Computed values

Within PBEsol ΔSCF on r²SCAN geometries, the Bi–N complex (Bi(Si)–N(Si)) in Si (charge 0, atom: Bi with 3 Si at 2.63 Å and 1 N at 2.97 Å, part of the defect) (remark: such values missed their lab check, which had only other elements; one k-point can split like atoms by about 0.3 eV; the frozen core may make Bi's shifts too large) is found to have a Bi 4f core-level shift with respect to Bi_Si in the +1 charge state of -0.91 eV.